Simulation summary

α-cristobalite SiO2 in P41212, (100) surface, 5.1 Å film
functional: PBE0@PBE
EA: 1.98 eV
measured: SiO2 (amorphous): electron affinity = 0.9 eV (298 K)

fluorite-type CoSi<sub>2</sub>(110) surface, film 3.8 angstroms in thickness
functional: PBE
remark: doubtful: it includes the strain energy of another functional's geometry
E<sub>surf</sub>: 1.56 J/m^2

zinc-blende BP in F-43m, (110) surface, 14.4 Å film
functional: SevenNet-l3i5 (machine-learned potential)
E<sub>surf</sub>: 1.56 J/m^2

dhcp Pd in P63/mmc, (0001) surface, 11.3 Å film
functional: optB88-vdW
calculated band-gap energy: 0.00 eV
measured: bulk Pd (Fm-3m): band gap = 0 eV (a metal, no gap)